Calculated properties

## MgO (Fm-3m), C on O's site, charge -2
HSE06 results
C-Mg bond length (6 nearest Mg atoms): 2.05 angstrom
k_stretch(C–Mg) for the 6 nearest Mg atoms: 7.1 eV/Å²